Simulation summary

Crystal; Space group; System; Method; Remark; IP [eV]
(111)-oriented I6 Rb2 Re1 surface; Fm3̄m, cubic; 6.5 Å film; HSE06; not the ground state; 6.19
(010)-oriented H1 I1 O1 Sr1 surface; Pnma, orthorhombic; 10.5 Å film; r2SCAN+rVV10; -; 5.50